Simulation summary

formula; symmetry; case; method; remark; result
Fe2MnNi3; P4/nmm; (100) slab, 10.4 Å film; DFT-r2SCAN; -; "electronic DOS in a window of about ±0.2 eV centered on the Fermi energy 0.645 states/eV per atom; spin polarisation in the vicinity of the Fermi level -58.49 %; largest atomic spin magnetic moment 4.207 μ_B"
CuGe2P3; Imm2; (010) slab, 11.3 Å film; DFT-PBEsol; -; electronic DOS in a window of about ±0.2 eV centered on the Fermi energy 0.153 states/eV per atom
Cu4Sn2Sr; I4/mcm; (101) slab, 5.6 Å film; DFT-r2SCAN; -; electronic DOS in a window of about ±0.2 eV centered on the Fermi energy 0.506 states/eV per atom
RhPdAs; P4/nmm; (100) surface, 5.8 Å film; DFT-r2SCAN; -; electronic DOS in a window of about ±0.2 eV centered on the Fermi energy 0.545 states/eV per atom
AuAgSb; F-43m; (110) surface, 9.1 Å film; optB88-vdW; doubtful; electronic DOS in a window of about ±0.2 eV centered on the Fermi energy 0.406 states/eV per atom
Co2NiSi4Ti2; P-3m1; (11-20) slab, 3.8 Å film; DFT-HSE06; -; electronic DOS in a window of about ±0.2 eV centered on the Fermi energy 0.377 states/eV per atom
CaLa3Pt2; Pmc21; (110) surface, 13.0 Å film; vdW-DF-cx; -; electronic DOS in a window of about ±0.2 eV centered on the Fermi energy 0.975 states/eV per atom
Pd8Ag; -; (100) film, about 8 Å thick ({110} on the underlying cubic axes), with Pt for the outermost Pd; DFT (LDA); -; electronic DOS in a window of about ±0.2 eV centered on the Fermi energy 2.002 states/eV per atom
S3TaTeW; Cm; -; DFT (LDA); -; electronic DOS in a window of about ±0.2 eV centered on the Fermi energy 0.529 states/eV per atom
Au3Bi2Sn2; C2/m; (110) slab, 8.1 Å film; BEEF-vdW; doubtful; electronic DOS in a window of about ±0.2 eV centered on the Fermi energy 0.426 states/eV per atom
Sr5MgIn4; P4/mmm; -; DFT-HSE06; -; electronic DOS in a window of about ±0.2 eV centered on the Fermi energy 0.463 states/eV per atom
Ag2LaZn2; I4/mmm; (100) slab, 6.4 Å film; DFT-r2SCAN; -; electronic DOS in a window of about ±0.2 eV centered on the Fermi energy 0.703 states/eV per atom
CrPPd; -; (10-10) film, about 11 Å thick, with W for the outermost Cr; rev-vdW-DF2; -; "electronic DOS in a window of about ±0.2 eV centered on the Fermi energy 0.624 states/eV per atom; spin polarisation in the vicinity of the Fermi level 20.23 %; largest atomic spin magnetic moment 2.933 μ_B"
Al2C2TaTi3; P3m1; (11-20) slab, 7.6 Å film; DFT-r2SCAN; -; electronic DOS in a window of about ±0.2 eV centered on the Fermi energy 0.603 states/eV per atom
Ag7In3; C2/m; (100) slab, 14.6 Å film; HISS; doubtful; electronic DOS in a window of about ±0.2 eV centered on the Fermi energy 0.292 states/eV per atom
AgIn4Rh5; P4/mmm; -; SG4; -; electronic DOS in a window of about ±0.2 eV centered on the Fermi energy 0.384 states/eV per atom